Q: What does PBE+D3(BJ) give for the (101) surface of Bi2O2Se in I4/mmm (11.2 Å film)?
A: The ionization potential is 4.56 eV.
Experiment gives Bi2O2Se (I4/mmm) an ionisation energy of 5.1 eV (n-type, valence band level).